Computed values

| Compound | Symmetry | Theory | ρ(300 K) [μΩ-cm] | expt. |
|---|---|---|---|---|
| 4H-Ag | P63/mmc | DFT (PBEsol) | 1.8 | Ag (Fm-3m): resistivity = 1.6 μΩ cm (300 K) |